At the r2SCAN level, Ba2Pd3Ag in R-3m shows an ω<sub>p</sub> of 3.44 eV, an rms electron group velocity at E<sub>F</sub> of 4.11 ×10⁵ m/s, a product of electrical resistivity ρ and carrier mean free path λ of 18.5 ×10⁻¹⁶ Ω m², a minimum plasma energy ħω_p of 3.32 eV, a Drude plasma energy (maximum over directions) of 3.67 eV and a ρλ product along the best axis of 17.3 ×10⁻¹⁶ Ω m².
According to r2SCAN, Zn<sub>2</sub>MgBa<sub>6</sub> in Immm, no. 71 has a volume magnetization μ<sub>0M</sub> of 0.015 T and a spin polarization P at the Fermi energy of -7 %.
At the r2SCAN level, the 193Ir Mössbauer resonance in IrCoTiZr in F-43m, no. 216 shows an Ir Mössbauer isomer shift with respect to iridium metal of 2.15 mm/s and a QS(Ir) of 0.00 mm/s.
At the r2SCAN level, Sm<sub>2</sub>SeO<sub>6</sub> in P2<sub>1</sub>/c, no. 14 shows an E<sub>form</sub> of -2.50 eV per atom.